DFT results

## tetragonal GeZnO2 (P4/nmm, no. 129)
rev-vdW-DF2 results
calculated electronic band gap: 0.00 eV

## monoclinic WSSe (Cm, no. 8), -1.6% equibiaxial strain in (100)
PBE+D3(BJ) results
unit-cell edge length a: 25.75 Å
lattice parameter b: 3.165 Å
lattice parameter c: 5.476 Å
calculated density: 8.982 g/cm3
⟨dNN⟩: 2.440 Å
minimum first-shell coordination distance d_min of S: 2.392 Å

## monoclinic CoPdNi2Ge4 (Pm, no. 6), uniaxially strained by +1.5% along [100]
PBE results
calculated electronic band gap: 0.00 eV

## RuAsP (Pmn21)
r2SCAN results
remark: doubtful: it includes the strain energy of another functional's geometry
E_form: -0.56 eV atom⁻¹

## ZrS2, sheet
PBE results
remark: without LO-TO splitting
maximum zone-center phonon frequency (no LO-TO splitting): 334 cm-1

## trigonal InGaP2 (P3m1, no. 156)
r²SCAN+rVV10 results
calculated direct band gap: 1.046 eV
lab value: Ga0.5In0.5P (alloy, F-43m): band gap = 1.9 eV (298 K, direct, random alloy (disordered Ga/In))

## hexagonal AlB2As3 (P-6m2, no. 187), under 1 GPa
LDA results
density of states within about 0.4 eV of the Fermi energy: 0.262 states/eV per atom

## monoclinic GaAl4As5 (Cm, no. 8), uniaxially strained by -3% along [001]
optB88-vdW results
calculated direct band gap: 1.608 eV